[DFT-r2SCAN] Fe [Fm-3m], spins up-up-down-down (remark: doubtful): energy relative to the parallel start = 229.9 meV per Fe atom